Calculated properties

Within optB86b-vdW, the (0 1 0) monoclinic Pb3S2Se surface (space group C2/c, no. 15) (d_slab = 6.3 Å) (remark: doubtful: it includes the strain energy of another functional's geometry) is found to have a surface energy per unit area of 0.73 J m⁻².